reaction Ir(EtCp)* → Ir(cyclo[C(CH2CH2)CHCHCHCH])* + H* on Ir(100)
functional: r2SCAN+rVV10//rev-vdW-DF2
remark: the same calculation in rev-vdW-DF2 missed its lab check
forward activation barrier from the adsorbed reactant: 0.55 eV

C diffusion along the Σ9 (111)/(-1-15)[1-10] asymmetric tilt grain boundary in fcc Cu
functional: RPBE
remark: the same calculation in r2SCAN missed its lab check; metastable, as the host can rebuild around the defect
Em of interstitial C along [1-10]: 0.38 eV
Em of interstitial C along [11-2]: 1.45 eV